r2SCAN+U predicts that TlCrP2O7 [P21/c, monoclinic] has a bulk modulus B of 69 GPa.
r2SCAN meta-GGA gives MgBe2Te3 [Cmc21] a shear modulus of elasticity of 27 GPa and a modulus of elasticity of 69 GPa.